Calculated properties

When C16H13N3O4S2 (space group P-1) is calculated with r2SCAN + spin-orbit coupling, the r2SCAN band gap with spin-orbit coupling is 2.89 eV. We ran r2SCAN + spin-orbit coupling on C4H4ClNOS (space group P21/c) and found that its r2SCAN band gap with spin-orbit coupling is 3.36 eV. We ran r2SCAN + spin-orbit coupling on La2CBr2 (space group R-3m) and found that its r2SCAN band gap with spin-orbit coupling is 0.62 eV. When Ga3RbCs (space group I4/mmm, no. 139) is calculated with r2SCAN + spin-orbit coupling, the r2SCAN band gap with spin-orbit coupling is 0.12 eV. We ran r2SCAN + spin-orbit coupling on C21H13ClO (space group P-1, no. 2) and found that its r2SCAN band gap with spin-orbit coupling is 2.02 eV. When Li2KAsO4 (space group I-42m, no. 121) is calculated with r2SCAN + spin-orbit coupling, the r2SCAN band gap with spin-orbit coupling is 5.01 eV. When OsCaBaO6 (space group P312, no. 149) is calculated with r2SCAN + spin-orbit coupling, the r2SCAN band gap with spin-orbit coupling is 1.49 eV. When CsNbOCl4 (space group C2) is calculated with r2SCAN + spin-orbit coupling, the r2SCAN band gap with spin-orbit coupling is 2.87 eV.